According to PET-MAD-S 1.6 (machine-learned potential), In4AlAs5 (space group Imm2) has a formation energy per atom of -0.42 eV atom⁻¹.